- Si_3≡C• defect near the interface of SiO2 on the polar faces of 4H-SiC, 0.8 Å into the 4H-SiC from interface 2, the C face, (000-1), of 4H-SiC against SiO2, total charge 0, reaction: C-H + H2O → C-OH + H2: r2SCAN+rVV10 (remark: one path at one site in one model; a lower spin state wasn't relaxed; not checked against measurements) ΔETS relative to a lone neutral passivated DB and H2O gas 5.41 eV